Simulation summary

| Compound | Symmetry | System | Functional | Result |
|---|---|---|---|---|
| GaGeTe | R-3m, no. 166 | temperature: 600, doping: 20 | a constant relaxation time in PBEsol with spin-orbit coupling | Seebeck coefficient with 10²⁰ electrons per cm³ at 600 K from the bands alone -157 μV/K; Seebeck coefficient with 10²⁰ holes per cm³ at 600 K from the bands alone 95 μV/K |
| As2Se3 | R-3m | temperature: 600, doping: 20 | a constant relaxation time in r2SCAN with spin-orbit coupling | Seebeck coefficient with 10²⁰ electrons per cm³ at 600 K from the bands alone -163 μV/K; Seebeck coefficient with 10²⁰ holes per cm³ at 600 K from the bands alone 222 μV/K |
| SrNdON | P4/mmm, no. 123 | temperature: 600, doping: 20 | a constant relaxation time in r2SCAN | Seebeck coefficient with 10²⁰ electrons per cm³ at 600 K from the bands alone -146 μV/K; Seebeck coefficient with 10²⁰ holes per cm³ at 600 K from the bands alone 214 μV/K |
| NdZnSbO | P4/nmm, no. 129 | temperature: 600, doping: 20 | a constant relaxation time in r2SCAN with spin-orbit coupling | Seebeck coefficient with 10²⁰ electrons per cm³ at 600 K from the bands alone -93 μV/K; Seebeck coefficient with 10²⁰ holes per cm³ at 600 K from the bands alone 200 μV/K |
| KAuTe | Pmma, no. 51 | temperature: 600, doping: 20 | a constant relaxation time in r2SCAN with spin-orbit coupling | Seebeck coefficient with 10²⁰ electrons per cm³ at 600 K from the bands alone -142 μV/K; Seebeck coefficient with 10²⁰ holes per cm³ at 600 K from the bands alone 227 μV/K |
| Y2SiCl2 | R-3m, no. 166 | temperature: 600, doping: 20 | a constant relaxation time in r2SCAN with spin-orbit coupling | Seebeck coefficient with 10²⁰ electrons per cm³ at 600 K from the bands alone -240 μV/K; Seebeck coefficient with 10²⁰ holes per cm³ at 600 K from the bands alone 257 μV/K |
| rhombohedral Sb2Te3 | R-3m | temperature: 600, doping: 20 | a constant relaxation time in r2SCAN with spin-orbit coupling | Seebeck coefficient with 10²⁰ electrons per cm³ at 600 K from the bands alone -144 μV/K; Seebeck coefficient with 10²⁰ holes per cm³ at 600 K from the bands alone 161 μV/K |
| SrSn2As2 | R-3m, no. 166 | temperature: 600, doping: 20 | a constant relaxation time in r2SCAN with spin-orbit coupling | Seebeck coefficient with 10²⁰ electrons per cm³ at 600 K from the bands alone -202 μV/K; Seebeck coefficient with 10²⁰ holes per cm³ at 600 K from the bands alone 117 μV/K |
| Cu2SiSe3 | Imm2, no. 44 | temperature: 600, doping: 20 | a constant relaxation time in r2SCAN with spin-orbit coupling | Seebeck coefficient with 10²⁰ electrons per cm³ at 600 K from the bands alone -75 μV/K; Seebeck coefficient with 10²⁰ holes per cm³ at 600 K from the bands alone 16 μV/K |
| KNa2Ag3Sb2 | R-3m, no. 166 | temperature: 600, bands: hse06, doping: 20 | Boltzmann transport at a constant relaxation time (r2SCAN's bands fitted to HSE06's, with spin-orbit coupling) | Seebeck coefficient with 10²⁰ electrons per cm³ at 600 K from the bands alone -183 μV/K; conductivity mass with 10²⁰ electrons per cm³ at 600 K 0.30 mₑ; complexity factor with 10²⁰ electrons per cm³ at 600 K 5.1; peak power factor with electrons at 600 K for 10 fs 37.5 μW/(cm K²); peak power factor with electrons at 600 K for 10 fs along the best axis 50.4 μW/(cm K²); ratio of the best axis's peak power factor with electrons at 600 K to the worst axis's at that doping 4.3 |
| Li4SrN2 | I41/amd | temperature: 600, bands: hse06, doping: 20 | Boltzmann transport at a constant relaxation time (r2SCAN's bands fitted to HSE06's, with spin-orbit coupling) | Seebeck coefficient with 10²⁰ electrons per cm³ at 600 K from the bands alone -87 μV/K; conductivity mass with 10²⁰ electrons per cm³ at 600 K 0.35 mₑ; complexity factor with 10²⁰ electrons per cm³ at 600 K 0.9; peak power factor with electrons at 600 K for 10 fs 6.3 μW/(cm K²); peak power factor with electrons at 600 K for 10 fs along the best axis 7.3 μW/(cm K²); ratio of the best axis's peak power factor with electrons at 600 K to the worst axis's at that doping 1.2 |
| Li4CaAs2 | P6_3/mmc, no. 194 | temperature: 600, bands: hse06, doping: 20 | Boltzmann transport at a constant relaxation time (r2SCAN's bands fitted to HSE06's, with spin-orbit coupling) | Seebeck coefficient with 10²⁰ electrons per cm³ at 600 K from the bands alone -270 μV/K; conductivity mass with 10²⁰ electrons per cm³ at 600 K 0.66 mₑ; complexity factor with 10²⁰ electrons per cm³ at 600 K 4.7; peak power factor with electrons at 600 K for 10 fs 39.5 μW/(cm K²); peak power factor with electrons at 600 K for 10 fs along the best axis 65.0 μW/(cm K²); ratio of the best axis's peak power factor with electrons at 600 K to the worst axis's at that doping 2.5 |
| β-As2Te3 | R-3m, no. 166 | temperature: 600, doping: 20 | a constant relaxation time in r2SCAN with spin-orbit coupling | Seebeck coefficient with 10²⁰ electrons per cm³ at 600 K from the bands alone -176 μV/K; Seebeck coefficient with 10²⁰ holes per cm³ at 600 K from the bands alone 175 μV/K |
| SrBeAsH | P4/nmm, no. 129 | - | a constant relaxation time in r2SCAN with spin-orbit coupling | Seebeck coefficient with 10²⁰ electrons per cm³ at 600 K from the bands alone -176 μV/K; Seebeck coefficient with 10²⁰ holes per cm³ at 600 K from the bands alone 244 μV/K |
| RbAuTe | Pmma, no. 51 | temperature: 600, doping: 20 | a constant relaxation time in r2SCAN with spin-orbit coupling | Seebeck coefficient with 10²⁰ electrons per cm³ at 600 K from the bands alone -124 μV/K; Seebeck coefficient with 10²⁰ holes per cm³ at 600 K from the bands alone 233 μV/K |
| SnS2 | I-42d, no. 122 | temperature: 600, doping: 20 | a constant relaxation time in r2SCAN with spin-orbit coupling | Seebeck coefficient with 10²⁰ electrons per cm³ at 600 K from the bands alone -98 μV/K; Seebeck coefficient with 10²⁰ holes per cm³ at 600 K from the bands alone 386 μV/K |
| hexagonal Li3P | - | temperature: 600, doping: 20 | a constant relaxation time in r2SCAN with spin-orbit coupling | Seebeck coefficient with 10²⁰ electrons per cm³ at 600 K from the bands alone -126 μV/K; Seebeck coefficient with 10²⁰ holes per cm³ at 600 K from the bands alone 271 μV/K |
| As2Te2S | R-3m, no. 166 | temperature: 600, doping: 20 | a constant relaxation time in r2SCAN with spin-orbit coupling | Seebeck coefficient with 10²⁰ electrons per cm³ at 600 K from the bands alone -152 μV/K; Seebeck coefficient with 10²⁰ holes per cm³ at 600 K from the bands alone 235 μV/K |
| NaCuTe | P4/nmm, no. 129 | temperature: 600, doping: 20 | a constant relaxation time in r2SCAN with spin-orbit coupling | Seebeck coefficient with 10²⁰ electrons per cm³ at 600 K from the bands alone -135 μV/K; Seebeck coefficient with 10²⁰ holes per cm³ at 600 K from the bands alone 203 μV/K |
| Hg3O | C2/c | temperature: 600, doping: 20 | a constant relaxation time in r2SCAN with spin-orbit coupling | Seebeck coefficient with 10²⁰ electrons per cm³ at 600 K from the bands alone -198 μV/K; Seebeck coefficient with 10²⁰ holes per cm³ at 600 K from the bands alone 209 μV/K |
| Cu2MgHfSe4 | Pm, no. 6 | temperature: 600, doping: 20 | a constant relaxation time in r2SCAN with spin-orbit coupling | Seebeck coefficient with 10²⁰ electrons per cm³ at 600 K from the bands alone -264 μV/K; Seebeck coefficient with 10²⁰ holes per cm³ at 600 K from the bands alone 227 μV/K |
| NaCdSb | Pnma | temperature: 600, doping: 20 | a constant relaxation time in r2SCAN with spin-orbit coupling | Seebeck coefficient with 10²⁰ electrons per cm³ at 600 K from the bands alone -113 μV/K; Seebeck coefficient with 10²⁰ holes per cm³ at 600 K from the bands alone 166 μV/K |